Q: What does r²SCAN on HSE06 geometries give for a W dopant on a Si site (W$_{Si}$) in 4H-silicon carbide (polytype: 4H, site: Si (k), charge: +1, electron spin: 1/2, symmetry: ~Cs)?
A: The summed spin population Σρ(C) is 0.14 electrons, the summed spin population Σρ(Si) is 0.17 electrons and the summed spin population Σρ(W) is 0.68 electrons.